Simulation summary

With DFT-PBEsol, we obtain for In3GaS6 [P1] (remark: doubtful: the cell and its end members may not have kept one structure) an energy of mixing from Ga2S3 and In2S3 in the Cc structure of 18.51 meV/atom.
Calculations on indium gallium sulfide (InGaS$_{3}$) [Cc] with DFT-HSE06 (remark: doubtful: the cell and its end members may not have kept one structure) yield an energy of mixing from Ga2S3 and In2S3 in the Cc structure of 9.605 meV/atom.